First-principles data

| Compound | Space group | Case | Theory | E_form [eV] |
|---|---|---|---|---|
| Sc3AuO6 | P-1 | neutral point defect V_O (next to 4 Sc), 30-atom cell, from the pure elements | r²SCAN | 3.12 |
| Sc4TeSe3 | Pmmm | neutral point defect Se_Te, 32-atom cell, from the pure elements | SevenNet-l3i5 (machine-learned potential) | -0.98 |